Calculated properties

r²SCAN predicts that BaCa<sub>2</sub>Zn<sub>2</sub> (space group #11) has an average volume of barium atoms by Bader partitioning of 35.4 Å3, an average volume of calcium atoms by Bader partitioning of 19.8 Å3 and an average volume of zinc atoms by Bader partitioning of 46.6 Å3.

r²SCAN gives CrMnIrGa (space group F-43m) an atomic volume of 13.8 Å3/atom.